DFT results

r²SCAN gives ThCoAlH2 (P63/mmc) a K0 of 115 GPa.